{"formula": "p(2×2) asymmetric-dimer phase of clean Si₀.₅Ge₀.₅(100)", "case": "O atom (bonded to O, and to Ge of the surface) of intact adsorbed O3, adsorption density 0.82 nm⁻²", "xc": "r2SCAN ΔSCF on r2SCAN+rVV10 geometries", "remark": "not checked against measurements; one random arrangement of the alloy; at best metastable, as a reacted form is lower", "O 1s BE shift due to initial-state effects (reference: O attached to one O in an isolated O₃ molecule) [eV]": -1.44}
{"formula": "α-cristobalite SiO2(101) with 4.9 single silanols per nm²", "case": "O atom (in C6H13O3V; bonded to C and V) of the adsorbed product of the step O-VO(OiPr)2* + H → O-VO(OiPr)(OCMe2)* + H2 (earlier: VO(OiPr)3 binds at O-H and loses OiPr as iPrOH), coverage 0.61 per nm²", "xc": "r2SCAN ΔSCF on r2SCAN+rVV10 geometries", "remark": "its lab check passed, but had no case like this; the product may have lower forms", "initial-state O 1s chemical shift referenced to the substrate signal [eV]": 0.88}
{"formula": "OH-terminated β-Ga₂O₃(010) with 5.8 terminal and 5.8 bridging hydroxyls per nm²", "case": "O atom (bonded to O and Ga of the surface; accepting an H bond from O) of reacted atomic O (turned into HO2 (with OH from the slab, on Ga)), adsorption density 0.73 nm⁻²", "xc": "r2SCAN ΔSCF on r2SCAN+rVV10 geometries", "remark": "its lab check passed, but had no case like this; other products may be lower", "initial-state O 1s chemical shift referenced to the substrate signal [eV]": 1.05}
{"formula": "ZrO₂(-111) (monoclinic, hydroxylated, bridging OH at 4.5 nm⁻²)", "case": "O atom (bonded to C; accepting an H bond from O; one of 5 alike) of intact adsorbed dicobalt hexacarbonyl tert-butylacetylene, adsorption density 0.75 nm⁻²", "xc": "r2SCAN ΔSCF on r2SCAN+rVV10 geometries", "remark": "not checked against measurements; at best metastable, as a reacted form is lower", "initial-state part of the O 1s shift (relative to O bonded to C in gaseous CCTBA) [eV]": 0.26}
{"formula": "clean (111) facet of bixbyite-structured Y₂O₃", "case": "surface O atom (bonded to 3 Y, and to Mo of the adsorbate; 0.4 Å above the adsorbate-free surface's top heavy atom) beside reacted MoF6 (split into F5Mo (on O and Y) and F (on Y)), adsorption density 0.52 nm⁻²", "xc": "r2SCAN ΔSCF on r2SCAN+rVV10 geometries", "remark": "its lab check passed, but had no case like this; other products may be lower", "initial-state O 1s chemical shift referenced to the substrate signal [eV]": 2.91}
{"formula": "HfO₂/SiO₂ on Si₀.₇₅Ge₀.₂₅(001) pseudomorphically strained to Si", "case": "O atom (bonded to 2 Si at 1.61 to 1.63 Å with an angle of 159°; 2.3 Å from the defect's centre; 0.1 Å into the Si0.75Ge0.25 from the Si0.75Ge0.25/SiO2 interface at the channel's lower face) at a Si dangling bond (backed by two Ge and one O) with added S (charge 0; spin moment 1 μB; 0.8 Å into the amorphous SiO2 from the Si0.75Ge0.25/SiO2 interface at the channel's lower face) in a stack", "xc": "PBEsol ΔSCF on HSE06 geometries", "remark": "atoms' shifts narrowly missed their lab check; one small model of the interface; the alloy is an ordered stand-in", "ΔEB^initial(O 1s) vs. the same atom without the defect [eV]": -0.27, "ΔEB^final(O 1s), screening term only, vs. the same atom without the defect [eV]": -0.29}
{"formula": "(0001)-oriented hexagonal La₂O₃ with a hydroxylated surface carrying 10.0 OH sites per nm²", "case": "O atom (bonded to C; accepting 3 H bonds from O) of intact adsorbed hexafluoroacetylacetone (enol), adsorption density 0.83 nm⁻²", "xc": "r2SCAN ΔSCF on r2SCAN+rVV10 geometries", "remark": "not checked against measurements; one of several forms of this termination; the surface is metastable, as it has a lower form; a bond of the surface opens", "initial-state part of the O 1s shift (relative to O bonded to C in gaseous Hhfac) [eV]": -3.11}
{"formula": "m-HfO₂(001)/a-SiO₂ heterostructure", "case": "O atom (bonded to 2 Si at 1.62 to 1.66 Å with an angle of 118°; 5.2 Å from the defect's centre; 1.2 Å into the amorphous SiO2 from the interface) at an O vacancy (charge -1; spin moment 1 μB; 2.5 Å into the monoclinic HfO2 from the interface) in a stack", "xc": "PBEsol ΔSCF on HSE06 geometries", "remark": "atoms' shifts narrowly missed their lab check; one small model of the interface; includes this model's interface dipole", "initial-state part of the O 1s XPS chemical shift, measured from the mean line position within the monoclinic HfO₂ with the defect absent [eV]": -0.22, "O 1s final-state shift relative to the mean line of the defect-free monoclinic HfO₂ interior [eV]": 1.21}